First-principles data

| Crystal | Symmetry | System | Theory | Remark | Result |
|---|---|---|---|---|---|
| gaseous ZrCl3(OSiH3)⁺ | - | doublet, cation of: trichloro(siloxo)zirconium | ωB97X-D3(BJ) | - | largest Cl-Zr-O angle 115 degrees |
| amorphous Si3N4 with surface densities of 4.3 NH2 and 4.3 NH per nm² | - | inhibitor layer of iodoethane (bound by EtI + H* → C2H5* + HI), 1.16 nm² cell | HSE06-D3(BJ)//r2SCAN+rVV10 | r2SCAN+rVV10 missed its lab check on layers' densities and losses; one patch of a glass that a learned potential made; the slab has a lower form; this layer may not form | reaction energy per added molecule (from 0 to 0.9 per nm²) 0.11 eV; reaction energy per added molecule (from 0.9 to 1.7 per nm²) 0.16 eV; reaction energy per added molecule (from 1.7 to 2.6 per nm²) 0.20 eV; reaction energy per added molecule (from 2.6 to 3.4 per nm²) 0.16 eV; reaction energy per added molecule (from 3.4 to 4.3 per nm²) 0.10 eV |
| the aqueous equilibrium [Ru(NH2OH)2(H2O)4]³⁺ + NH2OH ⇌ [Ru(NH2OH)3(H2O)3]³⁺ + H2O | - | ligand, in any protonation state: hydroxylamine | r2SCAN-D4/SMD//B3LYP-D4 with 12 explicit outer waters | the same calculation in ωB97M-V/SMD missed its lab check; the method's mean absolute error on like measurements is 1.9 log units | log10 of the binding constant at 25 °C 7.0 |
| the gas-phase dissociative electron attachment e⁻ + Mg(OH)(OtBu) → Mg(OtBu) + OH⁻ | - | - | B2GP-PLYP-D3(BJ)//ωB97X-D3(BJ) | not checked against measurements | thermochemical threshold energy at 0 K 2.85 eV |
| Se-site P in free-standing 1T-SnSe2 single layer | - | - | HSE06 | a lower bound, as the guest's own compounds aren't counted; not checked against measurements | formation energy when neutral (Sn-rich, with P from black P) 1.49 eV; formation energy when neutral (Se-rich, with P from black P) 2.10 eV |
| clean Ru(0001) surface | - | reaction [C2H2N3]H* + Ru(EtCp)2 → [C2H2N3]Ru(EtCp)* + EtCpH (Ru(EtCp)2 = bis(ethylcyclopentadienyl)ruthenium) at a full inhibitor layer of 1,2,4-triazole (bound by triazole → C2H3N3*; 3.8 per nm²), less one molecule per cell,, 1.57 nm² cell, gas at 10 Pa | transition-state theory on r2SCAN+rVV10 | not checked against measurements; an unconfirmed saddle; with estimated vibrations | log10 of the prefactor of the reaction from the adsorbed state in s⁻¹ (250 °C) 12.8; log10 of the rate constant of the reaction from the adsorbed state in s⁻¹ (250 °C) -8.0 |
| the (-122) twin boundary in monoclinic HfO2 | - | - | r2SCAN | not checked against measurements | work of separation to the crystal's plain, relaxed faces 2.52 J/m²; work of cleaving the perfect crystal on the boundary's planes 3.56 J/m² |
| loss of one H atom from adsorbed CH3OH to the Al/Ir-terminated IrAl(110) surface, leaving CH3O* and H* | - | - | harmonic transition-state theory on RPBE//rev-vdW-DF2 | - | log10 of the forward rate constant in s⁻¹ (200 °C) 8.9; log10 of the forward rate constant in s⁻¹ (300 °C) 9.5; log10 of the forward rate constant in s⁻¹ (400 °C) 10.0; log10 of the backward rate constant in s⁻¹ (300 °C, per site at unit coverages) 5.2; log10 of the reaction probability per collision from the gas (300 °C) -4.9 |
| the gas-phase reaction Bi(CF3)3 → Bi(CF3)2 + CF3 | - | - | r2SCAN-D4//PBE0-D3(BJ) | not checked against measurements | bond dissociation enthalpy at 298 K 183.3 kJ/mol |
| O atom transfer from adsorbed CH3CO to the Al-terminated RuAl(100) surface, leaving CH3C* | - | - | rev-vdW-DF2 | - | C-O distance in the transition state (breaking bond) 2.32 Å; magnitude of the transition state's imaginary frequency (rigid slab) 160 cm-1; net Bader charge on the adsorbate in the transition state -2.62 e; zero-point correction to the forward barrier -0.06 eV |
| fluorinated α-Al2O3 (0001) surface with an F coverage of 15.3 nm⁻² | - | reaction AlCl* + F* + HCl(g) → AlCl2* + HF(g) at a top Al atom (originally bonded to 3 O and 3 F), 1.37 nm² cell | RPBE//r2SCAN+rVV10 | not checked against measurements; a state may be metastable | reaction energy of the ligand's uptake 1.49 eV |
| gaseous GaEt2 | - | name: diethylgallium | ωB97M-V without VV10//ωB97X-D3(BJ) | - | dipole moment 0.59 D |
| formation of the IrCl2(OH)⁺/Cl⁻ ion pair in electron collisions with free IrCl3(OH) molecules | - | - | ωB97M-V//ωB97X-D3(BJ) | not checked against measurements | thermochemical threshold energy at 0 K 7.90 eV |
| clean TiSi2(001) with the C54 structure | - | reaction [C6H6N]* + HfCl4 → Cl* + [C6H6N]HfCl3 at a full inhibitor layer of aniline (bound by aniline → C6H6N* + H*; 4.5 per nm²), less one molecule per cell,, 1.57 nm² cell | rev-vdW-DF2//r2SCAN+rVV10 | not checked against measurements; from a constrained structure, not a true saddle; the products lie above the transition state; the slab has a lower form | transition-state energy (relative to the separated reactants) -0.13 eV |
| hexagonal GaN | - | Ga self-interstitial, net spin 0 μB at charge +3 and 1 μB at charge +2 | DD-r2SCAN | such values missed their lab check | relaxation energy (charge +3, from the geometry of charge +2) 0.82 eV; Huang Rhys factor (charge +3, from the geometry of charge +2) 28; effective phonon energy (charge +3, along the +3/+2 configuration coordinate) 26 meV; effective phonon energy (charge +2, along the +3/+2 configuration coordinate) 29 meV; emission width at 0 K (hole capture at charge +2) 0.40 eV |
| LiRuIn2 | Fm-3m, No. 225 | (111) top surface, current along [10-1], single crystal with fully diffuse surfaces | r2SCAN + a Boltzmann size-effect model | not checked against measurements; its bulk resistivity comes from a calculation that missed its lab check | thin-film resistivity at 295 K (5 nm thick) 19.9 μΩ cm; thin-film resistivity at 295 K (10 nm thick) 15.7 μΩ cm; thin-film resistivity at 295 K (20 nm thick) 13.4 μΩ cm |
| ordered Hf0.5Zr0.5O2 | P21, No. 4 | Ti incorporated on the Zr sublattice, an ordered alloy | DD-RSH-CAM | this method missed its lab check on levels | zero phonon line (hole capture at charge -1) 4.11 eV; relaxation energy (hole capture at charge -1) 1.23 eV; mean phonon energy (hole capture at charge -1) 70 meV; lower bound on the Huang Rhys factor (hole capture at charge -1) 17.7; classical barrier to nonradiative capture (hole capture at charge -1) 1.68 eV; emission peak if radiative (hole capture at charge -1) 2.88 eV |
| Pt3Sb2 | Ibam, No. 72 | r2SCAN structure, axes c < a < b | PBEsol | - | mean Fermi velocity 6.88 ×10⁵ m/s |
| diamond cubic Si | Fd-3m | Ga on Si's site next to N on Si's site, charge 0, C3v symmetry, local vibrational mode: the only one, 2-fold degenerate | r2SCAN | - | isotope shift of the harmonic wavenumber (¹⁵N in place of ¹⁴N at the defect's N) -15.9 cm-1 |
| NiAl | Pm-3m, No. 221 | (100) slab, outer planes as cut: Ni/Al/Ni/Al at depths of 0.0/1.4/2.9/4.3 Å | RPBE//rev-vdW-DF2 | not checked against measurements | surface energy (at mid-range chemical potentials) 2.3 J/m2 |
| gas-phase reaction Ge(dmp)2 → Ge(dmp) + dmp | - | dmp: 3-dimethylaminopropyl | r2SCAN-D4//PBE0-D3(BJ) | not checked against measurements | bond dissociation enthalpy at 298 K 253.4 kJ/mol |
| Al located at the Σ5 (001) twist grain boundary of fcc Cu | - | most stable site, one solute atom per 0.64 nm² | r2SCAN | - | shortest Al-Cu distance from the solute 2.63 Å; Bader charge of the Al solute 1.48 e; Voronoi volume of the Al solute 13.2 Å³ |
| non-crystalline In–Ga–Zn oxide with [In]:[Ga]:[Zn] = 1:1:2 | - | O atom (bonded to 1 In and 3 Zn; 3.49 Å from the defect) at an O vacancy holding one H (charge -1; as H on metal; the missing O was bonded to 1 Ga and 2 Zn; nearest metals Zn at 1.6 Å, Zn at 1.9 Å, Ga at 2.0 Å, Zn at 2.9 Å and Ga at 3.3 Å) | LAK on r2SCAN geometries | such values missed their lab check; a learned potential made the glass; it may ionize in a larger cell; metals trap two of the electrons, and in HSE06 such forms are almost never as stable as charge +1 | quadrupole coupling C_Q of ¹⁷O -2.86 MHz |
| yttrium-doped ZrO2 in the polar Pca2_1 phase, Y on 6.25% of cation sites with compensating V_O on 1.56% of O sites | - | (111) film at 0% biaxial strain, one quasi-random Zr30Y2O63 cell, uniform polarization reversal with oxygen crossing the cation planes, through Pbcm | r2SCAN+rVV10 | - | mean travel of the anions relative to the cations 0.720 Å; effective charge of an anion over its travel -2.01 e |
| α-cristobalite SiO2(101) with 4.9 Q³ silanols/nm² | - | C atom (in C2H5S; bonded to 3 H and C) of the adsorbed product of the step OH* + EtSH → SEt* + H2O, coverage 0.61 per nm² | HSE06 ΔSCF on r2SCAN+rVV10 geometries | not checked against measurements; the product may have lower forms | core-level C 1s binding-energy shift (relative to C bonded to 3 H and C in gaseous EtSH) -0.48 eV |
| fluorinated silicate glass (SiOF) containing 7 at.% F (Si36F8O68 cell) | - | one Cl2 molecule, at one cell's bottleneck, in a ring of 12 Si and 12 O atoms, centred 2.47 Å from the nearest atom of the undisturbed glass, closest contact Cl to F 2.77 Å | r2SCAN+rVV10 | not checked against measurements; the glass is a bond-switching model | barrier to permeation (highest point of the easiest path through the glass, relative to the free gas) 0.38 eV; barrier to diffusion (highest point of the easiest path through the glass, relative to the lowest site) 0.92 eV; zero-point correction to the barrier to permeation 0.03 eV |
| oxyvanite (V3O5) | - | - | RPBE//rev-vdW-DF2 | not checked against measurements; open d shells are described poorly without a U | harmonic free energy of formation at 200 °C (from solid V and O2 gas at 1 bar) -1.859 eV/atom; harmonic free energy of formation at 300 °C (from solid V and O2 gas at 1 bar) -1.800 eV/atom; harmonic free energy of formation at 400 °C (from solid V and O2 gas at 1 bar) -1.742 eV/atom |
| aqueous [Cu(C6H5N3)(H2O)2]⁺ | - | T-shaped, singlet, ligand bound by 1 ring N, protonated at ring N; ligand, in any protonation state: benzotriazole | ωB97M-V/SMD//B3LYP-D4 with 12 explicit outer waters | - | total intrinsic atomic orbital charge on the outer waters 0.21 e |
| the gas-phase dissociative ionization e⁻ + Nb(O)H2 → Nb(O)H⁺ + H + 2 e⁻ | - | - | B2GP-PLYP-D3(BJ)//ωB97X-D3(BJ) | not checked against measurements | thermochemical threshold energy at 0 K 10.36 eV |
| second transition state in the aqueous oxidation of the Ge-Ge bond of GeF3-GeH3 (a cluster model of germanium) by H2O2 | - | 3 further explicit waters, etchant at 1 mol/L, multistep oxidation; at this point: Ge-O forms and 2 H transfers | ωB97M-V/SMD//B3LYP-D4 | the vibrations don't confirm a saddle | intrinsic atomic orbital charge on the central Ge 1.02 e; intrinsic atomic orbital charge on the leaving Ge 0.81 e |
| Si2CN4 | Aea2, No. 41 | Mg incorporated on the Si sublattice | HSE06 | this charge state isn't settled | distance from the Mg atom to its nearest neighbour, N (charge +4) 1.94 Å; displacement of the Mg atom from the lattice site (charge +4) 3.64 Å; distance from the Mg atom to its nearest neighbour, N (charge +2) 1.94 Å; displacement of the Mg atom from the lattice site (charge +2) 3.63 Å; distance from the Mg atom to its nearest neighbour, N (charge 0) 1.92 Å; displacement of the Mg atom from the lattice site (charge 0) 0.30 Å |
| wz-GaN:Zn,Si with 8.33% Zn and 8.33% Si as percentages of all cation sites | - | stress-free, one quasi-random Ga40Zn4Si4N48 cell, single domain | PBEsol | not checked against measurements | elastic constant C11 339 GPa; elastic constant C12 128 GPa; elastic constant C13 95 GPa; elastic constant C33 373 GPa; elastic constant C44 90 GPa |